Na3LaO3 (space group Pm-3m) by G0W0@r²SCAN => calculated smallest vertical QP gap minus fundamental QP gap (G₀W₀ without e–h interaction) 0.00 eV
β-NaFeO2-type CdGeN2 by G0W0@r²SCAN => calculated smallest vertical QP gap minus fundamental QP gap (G₀W₀ without e–h interaction) 0.04 eV
F7PaRb2 (space group C2/c) by G0W0@r²SCAN => calculated smallest vertical QP gap minus fundamental QP gap (G₀W₀ without e–h interaction) 0.03 eV
AcAlO3 (space group Pm-3m) by G0W0@r²SCAN => calculated smallest vertical QP gap minus fundamental QP gap (G₀W₀ without e–h interaction) 0.00 eV